Simulation summary

ScTiCN [R3m] by r²SCAN -> calculated electronic band gap 0.00 eV
ScZr2B4C [R-3m] by r²SCAN -> ρ 5.37 g cm⁻³, energy above the lowest-energy combination of other phases 35 meV per atom, cohesive energy E<sub>c</sub> 6.93 eV/atom, total DOS at the Fermi energy 0.19 per eV per atom
Cs2AgNbTe4 [P-1], temperature: 300 by Boltzmann equation in PET-MAD, on a structure that the potential relaxed and DFT didn't -> average κ<sub>L</sub> at 300 K (MLIP, BTE) 0.24 W/(m K), κ<sub>L</sub> along the highest-κ<sub>L</sub> direction (BTE, MLIP, 300 K) 0.26 W/(m K), smallest principal value of the MLIP-based BTE lattice thermal conductivity tensor at 300 K 0.22 W/(m K), κ<sub>L</sub> anisotropy (max/min) at 300 K from the phonon BTE with an ML potential 1.19, mean lattice contribution to the thermal conductivity at 300 K with all elements monoisotopic (Boltzmann equation, machine-learnt potential) 0.24 W/(m K), MLIP-predicted mean relative line width of the phonon modes at 300 K from the Peierls-Boltzmann equation 5.42 %
HfTa<sub>2</sub>Bi [Cmcm] by r²SCAN -> magnetic moment 0.00 μ_B/atom
ordered Hf<sub>0.75</sub>Ti<sub>0.25</sub>NiGe [Pm] by r²SCAN -> average volume per atom 14.8 Å³/atom
RuB<sub>4</sub> [P4<sub>2</sub>/nmc] by HSE -> average volume per atom 7.7 Å³/atom
LiSH [P4/nmm] by vdW-DF-cx -> formation energy per atom -0.75 eV/atom; vs experimental value: LiSH (phase not stated): formation enthalpy = -254.4 kJ/mol
Li<sub>2</sub>Cu<sub>6</sub>Ti<sub>3</sub>GeO<sub>12</sub> [P-1] by r²SCAN+U -> bulk elastic modulus 128 GPa
FeTiN<sub>2</sub> [R-3m] by r²SCAN -> G 145 GPa, Young modulus 367 GPa
NaZrSe<sub>2</sub> [I4<sub>1</sub>/amd] by r²SCAN -> energy width of the hyperbolic regime 0.24 eV, C* 9, CIE L* 50, a* (+ red, − green) 1, CIE b* -9, lowest principal plasma energy 1.74 eV
Cu<sub>2</sub>SiTe<sub>3</sub> [Cc] by HSE -> calculated lowest direct bandgap 1.06 eV, ρ 5.66 g cm⁻³, energy above the lowest-energy combination of other phases -5 meV per atom; vs experimental value: Cu2SiTe3 (cubic, F-43m): density = 5.69 g/cm³ (calculated from X-ray cell)
Ho2Pt [Pnma] by r²SCAN, from the Fermi surface -> average unscreened plasma frequency 2.63 eV
BO [P2<sub>1</sub>/c] by r²SCAN -> ρ 2.12 g cm⁻³, cohesive energy E<sub>c</sub> 6.35 eV/atom
CsTi2SbO6 [R3], gap: HSE06 by Meep, on r²SCAN with the gap of HSE06 -> mask's best-focus shift between two pitches 11.1 nm, photomask dense-line image contrast 100 %
LiMg<sub>4</sub>Cd<sub>2</sub>Ga [I4/mcm] by r²SCAN -> formation energy per atom -0.13 eV/atom
La<sub>6</sub>RhO<sub>12</sub> [R-3] by r²SCAN -> average volume per atom 16.0 Å³/atom
TiVTc4 [P4/mmm], (102) surface by GGA-PBEsol -> vacuum work function 4.33 eV
Pt5Si3 [Amm2] by GGA-PBEsol -> G 53 GPa, Young modulus 147 GPa
W23Si44Bi8As2 [Pmmm] by r²SCAN -> formation energy per atom -0.25 eV/atom
NiCuAl3 [P3m1] by r²SCAN -> ρ 4.82 g cm⁻³, energy above the lowest-energy combination of other phases -10 meV per atom, cohesive energy E<sub>c</sub> 4.32 eV/atom, total DOS at the Fermi energy 0.19 per eV per atom
Fe4GeSi3 [Im-3m], spin-orbit: if heavy by phonons alone in r²SCAN, at 300 K -> phonon contribution to the electrical resistivity at 300 K at the r2SCAN level, with any spin-orbit coupling (SOC) correction included 7.30 micro-ohm cm, electronic mean free path ℓ at T = 300 K from r²SCAN, with any spin–orbit coupling correction included 70.8 nm
(C<sub>2</sub>H<sub>6</sub>)(CH<sub>4</sub>)(HCl)<sub>2</sub>(PCl<sub>2</sub>F) [P1] by r²SCAN+rVV10 -> formation energy per atom -0.53 eV/atom
SeOF<sub>2</sub> [Pca2<sub>1</sub>] by r²SCAN+D4 -> magnetic moment 0.00 μ_B/atom
Ba<sub>3</sub>Cu<sub>26</sub>O<sub>16</sub> [R32], temperature: 300 by Boltzmann equation in r²SCAN+U -> average lattice thermal conductivity at 300 K (r2SCAN+U) 0.72 W/(m K), lattice thermal conductivity along the least conductive direction at 300 K (BTE, r2SCAN+U) 0.70 W/(m K), κ<sub>L</sub>,max/κ<sub>L</sub>,min at 300 K from the r²SCAN+U phonon BTE 1.07, average phonon linewidth-to-frequency ratio at 300 K from the Boltzmann transport equation with r2SCAN+U 4.27 %, κ<sub>C</sub>/(κ<sub>P</sub> + κ<sub>C</sub>) at T = 300 K (r2SCAN+U phonon BTE) 49.93 %
Ba2Ge2Te5 [Pna21] by HSE -> HSE06 Fermi surface complexity factor for electrons 1.5, smallest principal electron effective mass (HSE06) 0.30 m0, largest principal electron effective mass (HSE06) 0.94 m0, minimum same-k energy spacing from the lowest conduction band to the next near the conduction band minimum in HSE06 0.01 eV, assured electron Fermi-surface complexity factor N<sub>v</sub>*K* at the HSE06 level 1.5, assured electron DOS mass m<sub>de</sub> calculated with the HSE06 hybrid functional 0.70 m0
RuAs [P63/mmc] by r²SCAN -> magnetic moment 0.00 μ_B/atom
Li<sub>4</sub>H [R-3m] by r²SCAN -> ρ 0.63 g cm⁻³, energy above the lowest-energy combination of other phases 45 meV per atom, cohesive energy E<sub>c</sub> 1.87 eV/atom, total DOS at the Fermi energy 0.26 per eV per atom
HgPt<sub>2</sub>O<sub>6</sub> [Pnnm] by GGA-PBEsol -> bulk elastic modulus 171 GPa
Ba<sub>2</sub>InVO<sub>6</sub> [P4mm] by HSE -> calculated electronic band gap 3.32 eV
Y8CoAl7W8O48 [P1], (-111) surface, no spin by r²SCAN+rVV10 -> surface energy γ 1.73 J m-2
MnFeNi<sub>2</sub>B<sub>4</sub> [Pmm2] by r²SCAN, quasi-harmonic to first order -> average linear CTE at 300 K (r2SCAN) 8.1 ppm/°C, average linear thermal expansion coefficient from 300 to 1000 K calculated with r2SCAN 9.8 ppm/°C, average Grüneisen parameter at 300 K (r2SCAN) 1.56, isochoric temperature derivative of pressure at 300 K from r2SCAN 5.88 MPa/K
CaScAlSi<sub>2</sub> [Pnma] by r²SCAN -> formation energy per atom -0.56 eV/atom